Simulation summary

When LuY2Ni3Sb3 (space group P3m1) is calculated with DFT-PBE, the volume is 21.1 Å³ per atom.
When a (010) slab of SrLaPd$_{4}$As$_{4}$ (space group #12) (4.3 Å film) is calculated with DFT-PBEsol, the mean distance to the nearest neighbour is 2.558 Å, the distance between the film's outermost nuclei is 2.643 Å and the shortest distance between two atoms is 2.448 Å.
When a (010) slab of Al$_{3}$P$_{2}$As (space group #44) (5.9 Å film) is calculated with WC (remark: doubtful: it includes the strain energy of another functional's geometry), the surface energy is 1.02 J/m².
When a (100) slab of alpha-WP$_{2}$ (7.4 Å film) is calculated with DFT-PBE, the mean distance to the nearest neighbour is 2.436 Å, the distance between the film's outermost nuclei is 5.803 Å and the shortest distance between two atoms is 2.288 Å.
We ran DFT-PBEsol on a (010) slab of HfSiO$_{4}$ (space group #65) (13.1 Å film) and found that its electron affinity is 5.70 eV.
We ran DFT-PBEsol on a (100) slab of LiP$_{5}$ (space group #33) (10.5 Å film) and found that its ionization energy is 4.49 eV.
We ran DFT-r2SCAN on the (11-20) surface of Al2AsBi (space group R3m) (8.4 Å film) and found that its calculated smallest direct gap is 1.400 eV.
When neutral C on the Si site in 2H-SiC (space group #186) (under -0.75% of biaxial strain in the (0001) plane, 48-atom cell) is calculated with HSE06@PBE, the calculated widest gap near the Fermi level is 3.148 eV and the calculated gap between filled and empty levels is 3.148 eV. Experimentally, undoped SiC (2H, P63mc) has a band gap of 3.2 eV.
We ran GFN1-xTB (tight binding) on ordered Hf$_{0.25}$Zr$_{0.75}$SeS (space group #5) and found that its energy of mixing from HfZr3S8 and HfZr3Se8 in the C222 structure is -11.21 meV/atom.
We ran DFT-PBEsol on Al incorporated on the Zn sublattice in MgCdZnO$_{3}$ (space group #8) (1 in 6) (remark: doubtful) and found that its substitution energy is -3.56 eV.
When Sb incorporated on the Se sublattice (site 5 of 7) in ordered Ti$_{0.25}$Zr$_{0.75}$S$_{0.25}$Se$_{1.75}$ (space group #156) (1 in 21) is calculated with DFT-PBE, the density of states within about 0.4 eV of the Fermi level is 0.331 states/eV per atom.
When Zr incorporated on the Hf sublattice (next to 3 C and 3 N) in Hf$_{2}$CN (space group #166) (under -0.5% of biaxial strain in the (0001) plane ({111} on the underlying cubic axes), 1 in 16) is calculated with PET-MAD-S 1.6 (machine-learned potential), the substitution energy is 0.00 eV.
When Ba incorporated on the K sublattice in K$_{2}$CaC$_{2}$O$_{6}$ (space group #166) (1 in 8) is calculated with TPSS (remark: doubtful: it includes the strain energy of another functional's geometry), the substitution energy is 0.98 eV.
We ran PET-OMat-S (machine-learned potential) on a (110) slab of NiSi$_{2}$ (space group #225) (5.8 Å film) and found that its surface energy is 1.24 J/m².
We ran DFT-PBE on Sb substituting for In in InPbTe2 (space group R-3m) (1 in 7) and found that its lattice constant a is 4.534 Å, its lattice constant c is 22.59 Å, its mean distance from the doped site to its 6 nearest neighbours is 3.121 Å and its change in volume per atom is 0.867 %.
We ran DFT (LDA) on a (010) slab of SnGe$_{2}$STe$_{2}$ (space group #8) (6.3 Å film) and found that its ionization energy is 5.02 eV.
We ran DFT-PBE on Al incorporated on the Pb sublattice in Au$_{2}$PbP$_{2}$ (space group #63) (16.7% Al) and found that its density of states within about 0.4 eV of the Fermi level is 0.328 states/eV per atom.
When ordered AlAs$_{0.5}$Sb$_{0.5}$ (space group #8) is calculated with optB88-vdW, the bulk modulus is 56 GPa.
When Pb incorporated on the Na sublattice in NaMnO$_{2}$ (space group #13) (1 in 8) is calculated with DFT-PBE (remark: doubtful: the moment doesn't fit the electron count, so bands are partly filled on this k-mesh), the net spin moment of the cell is 0.556 μB and the largest spin moment on one atom is 3.374 μB.
When Cd incorporated on the Hg sublattice in ordered Hg$_{0.2}$Zn$_{0.8}$Te (space group #82) (1 in 4) is calculated with PET-MAD-S 1.6 (machine-learned potential), the substitution energy is -0.72 eV.
When LaYGeO$_{5}$ (space group #7) is calculated with SevenNet-0 (machine-learned potential), the bulk modulus is 73 GPa.
We ran SevenNet-0 (machine-learned potential) on S on the As site (next to 4 Al) in Al4GaInAs6 (space group P2, no. 3) (1 in 12) and found that its substitution energy is -0.49 eV.
When a (11$\bar{2}$0) slab of NbVC (space group #156) (7.5 Å film) is calculated with DFT-PBEsol, the work function is 3.49 eV.
We ran DFT-PBE on Ge incorporated on the Si sublattice (site 1 of 4) in NbZrTi$_{2}$Si$_{4}$ (space group #6) (25% Ge) and found that its density of states within about 0.4 eV of the Fermi level is 0.457 states/eV per atom.